First-principles data

PET-OMat-S (machine-learned potential) predicts that a neutral Si vacancy (V_Si) (site 2 of 2) in gadolinium scandium silicide (GdScSi2) (Amm2) (28-atom cell, from the pure elements) has a defect formation enthalpy ΔH_f of 2.27 eV.
PBE predicts that neutral Sb on the Al site (Sb_Al) (site 3 of 3) in ordered Ga0.25Al0.75Sb (P1) (32-atom cell, from the pure elements) has a defect formation enthalpy ΔH_f of 1.65 eV.
PBEsol gives the neutral vacancy (V_Ag) in Ag (metallic silver) (27-atom cell, from the pure elements) (remark: doubtful) a defect formation enthalpy ΔH_f of 0.86 eV. In the lab, Ag (Fm-3m) shows a vacancy formation energy of 1.13 eV (best value from quenching and positron annihilation).
LDA gives a neutral Li interstitial in LiH (R-3m) (under -2.4% of biaxial strain in the (111) plane, 54-atom cell, H-rich) (remark: doubtful: it includes the strain energy of another functional's geometry) a defect formation enthalpy ΔH_f of 3.73 eV.
r2SCAN+D3(BJ) predicts that neutral Mg on the Zn site (Mg_Zn) in ordered Mg0.5Zn0.5O (P3m1) (36-atom cell, from the pure elements) has a defect formation enthalpy ΔH_f of -2.52 eV.
TPSS gives a neutral Te self-interstitial (Te_i) in SnGe2SeTe2 (P3m1) (24-atom cell, from the pure elements) (remark: doubtful: it includes the strain energy of another functional's geometry) a defect formation enthalpy ΔH_f of 3.14 eV.
PBEsol predicts that a neutral N vacancy (V_N) (site 1 of 6) in yttrium gallium aluminum nitride (YGaAl4N6) (Cm) (36-atom cell, from the pure elements) has a defect formation enthalpy ΔH_f of 3.02 eV.
PBE predicts that a neutral O vacancy (V_O) in infinite-layer CuCaO2 (32-atom cell, from the pure elements) has a defect formation enthalpy ΔH_f of 2.24 eV.
PBE gives neutral Sb on the Ga site (Sb_Ga) in GaSb (gallium(III) antimonide) (32-atom cell, Sb-rich) (remark: doubtful) a defect formation enthalpy ΔH_f of 1.14 eV.
PBEsol gives neutral N in an interstitial position (N_i) in Au-Cu-Sn compound AuCu2Sn3 (P-1) (24-atom cell, from the pure elements) a defect formation enthalpy ΔH_f of 2.26 eV.
r2SCAN+rVV10 gives a neutral Sn vacancy (site 1 of 3) in Sn3SiGe4 (P3m1) (32-atom cell, from the pure elements) (remark: doubtful: it includes the strain energy of another functional's geometry) a defect formation enthalpy ΔH_f of 3.22 eV.
MACE-MPA-0+D3(BJ) (machine-learned potential) predicts that neutral I on the Br site (I_Br) in ordered SnBr0.5I1.5 (P3m1) (24-atom cell, from the pure elements) has a defect formation enthalpy ΔH_f of 0.28 eV.
r²SCAN gives neutral B in an interstitial position (B_i) in V-Pt compound VPt3 (Pm-3m) (32-atom cell, Pt-rich) (remark: doubtful: it includes the strain energy of another functional's geometry) a defect formation enthalpy ΔH_f of 0.48 eV.
vdW-DF-cx gives a neutral Se vacancy (V_Se) (site 2 of 4) in ordered W0.75Mo0.25Se2 (P-6m2) (36-atom cell, from the pure elements) (remark: doubtful: it includes the strain energy of another functional's geometry) a defect formation enthalpy ΔH_f of 3.06 eV.
PET-OMat-S (machine-learned potential) gives a neutral N vacancy (V_N) (next to 6 Sc) in yttrium scandium nitride (YSc2N3) (P-3m1) (24-atom cell, from the pure elements) a defect formation enthalpy ΔH_f of 3.40 eV.
LDA gives a neutral Ta vacancy (V_Ta) in Ta4GeC3 (P-43m) (64-atom cell, from the pure elements) a defect formation enthalpy ΔH_f of 3.93 eV.
SevenNet-l3i5 (machine-learned potential) gives a neutral N vacancy (V_N) in BN (boron nitride) (Fmm2) (24-atom cell, N-rich) (remark: doubtful: it includes the strain energy of another functional's geometry) a defect formation enthalpy ΔH_f of 6.50 eV.
AM05 gives a neutral Sb vacancy (V_Sb) (4-fold site) in lanthanum palladium antimonide (LaPd2Sb2) (P4/nmm) (30-atom cell, from the pure elements) (remark: doubtful: it includes the strain energy of another functional's geometry) a defect formation enthalpy ΔH_f of 1.69 eV.
rev-vdW-DF2 predicts that a neutral Te vacancy in MoSeTe (P-6m2) (24-atom cell, from the pure elements) has a defect formation enthalpy ΔH_f of 2.30 eV.
LDA gives neutral He in an interstitial position (He_i) in titanium niobium aluminum carbide (TiNbAlC) (P-6m2) (32-atom cell, from the pure elements) (remark: doubtful: it includes the strain energy of another functional's geometry) a defect formation enthalpy ΔH_f of 2.56 eV.
TPSS predicts that neutral Ne in an interstitial position (Ne_i) in yttrium scandium indium nitride (YSc2InN4) (Pmm2) (under +2% of biaxial strain in the (001) plane (on the ordered crystal's own axes), 32-atom cell, from the pure elements) (remark: doubtful: it includes the strain energy of another functional's geometry) has a defect formation enthalpy ΔH_f of 5.85 eV.
PET-OMat-S (machine-learned potential) predicts that a neutral N interstitial in LiSrN (P42/mmc) (24-atom cell, from the pure elements) has a defect formation enthalpy ΔH_f of 0.46 eV.
PET-OMat-S+D3(BJ) (machine-learned potential) gives a neutral Zr vacancy (V_Zr) in ordered BaZr0.5Ti0.5O3 (Fm-3m) (40-atom cell, from the pure elements) a defect formation enthalpy ΔH_f of 15.09 eV.
LDA gives a neutral Si vacancy (V_Si) (6-fold site) in ordered Ge1.5Si1.5N4 (R-3m) (28-atom cell, from the pure elements) (remark: doubtful: it includes the strain energy of another functional's geometry) a defect formation enthalpy ΔH_f of 10.13 eV.
PET-OMAD-S+D3(BJ) (machine-learned potential) gives a neutral Se self-interstitial (Se_i) in NaSbSeTe (Pmn21) (32-atom cell, from the pure elements) a defect formation enthalpy ΔH_f of 0.90 eV.
r2SCAN+rVV10 predicts that a neutral As vacancy (V_As) in ordered AlAs0.5Sb0.5 (P3m1) (36-atom cell, from the pure elements) (remark: doubtful: it includes the strain energy of another functional's geometry) has a defect formation enthalpy ΔH_f of 4.13 eV.
PBE predicts that neutral Li in an interstitial position (Li_i) in CuPt-ordered In0.5Al0.5P (28-atom cell, from the pure elements) has a defect formation enthalpy ΔH_f of 0.29 eV.
PW91 predicts that a neutral O vacancy (V_O) (next to 1 Ti) in ordered PbHf0.5Ti0.5O3 (P4mm) (40-atom cell, from the pure elements) (remark: doubtful: it includes the strain energy of another functional's geometry) has a defect formation enthalpy ΔH_f of 5.05 eV.
r2SCAN+rVV10 gives neutral S on the Pt site (S_Pt) (next to 3 S and 3 Se) in ordered PtSSe0.5Te0.5 (P3m1) (24-atom cell, from the pure elements) (remark: doubtful: it includes the strain energy of another functional's geometry) a defect formation enthalpy ΔH_f of 2.38 eV.
PBEsol gives a neutral Ge vacancy (V_Ge) in Zn2GeO4 (zinc orthogermanate) (I-42d) (28-atom cell, from the pure elements) a defect formation enthalpy ΔH_f of 11.21 eV.
MACE-MPA-0 (machine-learned potential) predicts that a neutral Pt self-interstitial (Pt_i) in fluorite-type platinum dialuminide (Fm-3m) (48-atom cell, Al-rich) has a defect formation enthalpy ΔH_f of 1.24 eV.
PBEsol gives a neutral C interstitial in rock-salt InN (Fm-3m) (32-atom cell, N-rich) a defect formation enthalpy ΔH_f of 3.98 eV.